Computed values

With r2SCAN+rVV10, harmonic, we obtain for B1 Cs1 Li2 S3 (Pnma) a lowest frequency by r2SCAN with dispersion forces among the waves that double the primitive cell (negative if imaginary) of 30.0 cm⁻¹, a highest phonon at Γ without the LO shift by r2SCAN of 877 cm⁻¹, a lowest optical phonon at Γ (negative if imaginary) by r2SCAN of 35 cm⁻¹, a mean phonon frequency by r2SCAN of 294 cm⁻¹, a zero-point energy by r2SCAN of 54.7 meV per atom and a ratio of the lowest phonon gap's upper edge to its lower by r2SCAN with dispersion forces (1 if there is no gap) of 1.38.